When GaZnPdRh [No. 216] is calculated with r²SCAN, the dip position in the reflection spectrum is 570 nm and the reflectivity at the dip wavelength is 46 %.

We ran r²SCAN on Al4RhNi3 [No. 123] and found that its dip position in the reflection spectrum is 560 nm and its reflectivity at the dip wavelength is 38 %.

When Al3ZnY2 [No. 69] is calculated with r²SCAN, the dip position in the reflection spectrum is 540 nm and the reflectivity at the dip wavelength is 45 %.

When NbHf2Te [No. 123] is calculated with r²SCAN, the dip position in the reflection spectrum is 450 nm and the reflectivity at the dip wavelength is 42 %.

We ran r²SCAN on Zn3ReZr4 [No. 123] and found that its dip position in the reflection spectrum is 740 nm and its reflectivity at the dip wavelength is 49 %.

We ran r²SCAN on AuLa2Ge3 [No. 69] and found that its dip position in the reflection spectrum is 480 nm and its reflectivity at the dip wavelength is 43 %.

When hexagonal silver nickelate [No. 194] is calculated with r2SCAN+U, the dip position in the reflection spectrum is 480 nm and the reflectivity at the dip wavelength is 16 %.

We ran r²SCAN on AuYLaSi3 [No. 69] and found that its dip position in the reflection spectrum is 420 nm and its reflectivity at the dip wavelength is 45 %.

We ran r²SCAN on fcc La [Fm-3m] and found that its dip position in the reflection spectrum is 650 nm and its reflectivity at the dip wavelength is 67 %.

We ran r2SCAN+U on Ni2CuO4 [No. 227] and found that its dip position in the reflection spectrum is 490 nm and its reflectivity at the dip wavelength is 17 %.

We ran r²SCAN on RhScB4 [No. 65] and found that its dip position in the reflection spectrum is 700 nm and its reflectivity at the dip wavelength is 40 %.

When La4Sb2AsN2 [C2/m] is calculated with r2SCAN+rVV10, the dip position in the reflection spectrum is 610 nm and the reflectivity at the dip wavelength is 25 %.

We ran r²SCAN on CdAu2Y [No. 225] and found that its dip position in the reflection spectrum is 420 nm and its reflectivity at the dip wavelength is 35 %.

When GaBa [No. 62] is calculated with r²SCAN, the dip position in the reflection spectrum is 720 nm and the reflectivity at the dip wavelength is 45 %.

When ScCrRu2C [P4/mmm] is calculated with r²SCAN, the dip position in the reflection spectrum is 550 nm and the reflectivity at the dip wavelength is 50 %.

When GaLaGe [No. 9] is calculated with r²SCAN, the dip position in the reflection spectrum is 550 nm and the reflectivity at the dip wavelength is 44 %.